First-principles data

Pb2SnS3, (100) film, about 8 Å thick ({110} on the underlying cubic axes), with Cd for the outermost Pb; vdW-DF3-opt1; electron affinity χ: 4.39 eV
Y4AlSe2 (P21/m), neutral Y vacancy (next to 2 Al and 2 Se), 28-atom cell; r2SCAN meta-GGA; mean density of states in a window of roughly ±0.4 eV centred on E$_{F}$: 0.657 states/eV per atom
HgZn$_{4}$Te$_{5}$ (Imm2, #44), (100) facet, 8.7 Å film; r2SCAN meta-GGA; surface energy γ: 0.27 J/m²
NbWSi$_{2}$C$_{4}$ (P3m1, #156), (11-20) facet, 7.8 Å film; r2SCAN+SOC; WF: 4.19 eV
ZrV2O7 (Pa-3), Br substituting for O (next to 1 V), 1 in 28; DFT (PBEsol) (remark: doubtful: the moment doesn't fit the electron count, so bands are partly filled on this k-mesh); theoretical largest spacing between adjacent energy levels near the Fermi level: 2.301 eV; theoretical highest occupied to lowest unoccupied eigenvalue gap: 0.000 eV; vs measured: undoped ZrV2O7 (Pa-3): optical gap = 2.05 eV (ceramic, 298 K, UV-vis absorption)
RbAg$_{3}$Se$_{2}$ (P-3m1, #164), neutral Ag interstitial (Ag$_{\mathrm{i}}$), 36-atom cell, from the pure elements; r2SCAN+rVV10 (remark: doubtful: it includes the strain energy of another functional's geometry); E$_{f}$: 1.47 eV
RhCoNiAl3 (P3m1); r2SCAN meta-GGA (remark: doubtful: it includes the strain energy of another functional's geometry); formation energy: -0.79 eV per atom
Sr$_{2}$Zn$_{6}$Ga$_{3}$, (10-10)-oriented slab, about 13 Å thick (on the ordered crystal's own axes), with In for the outermost Ga; r2SCAN meta-GGA; WF: 3.52 eV